Calculated properties

- alpha-quartz GeO₂: HSE06, of the electrons alone, at long wavelengths optical birefringence 0.022, refraction index 1.660; vs observed: size of the birefringence = 0.04 (hexagonal), refractive index = 1.735 (quartz)
- Co₈NbZr₃ (R3m): DFT (r2SCAN) theoretical band gap 0.00 eV
- In₂NiTb (Cmcm): r²SCAN+rVV10 shear modulus of elasticity 47 GPa, Young's modulus 121 GPa
- Pt₂Er₂O₇ (Fd3̄m): DFT (r2SCAN) formation enthalpy -2.28 eV atom⁻¹